Calculated properties

We ran HSE06 on r²SCAN+rVV10 geometries on polar o-ZrO2 co-doped on the cation sublattice with Al (6.25%) and W (3.12%) (zero pressure, single Zr29Al2WO64 SQS realization, uniform (no nucleation or domain walls) switching via Pbcm with through-plane O displacement past the cations) (remark: not checked against measurements) and found that its switching barrier is 173.1 meV per formula unit.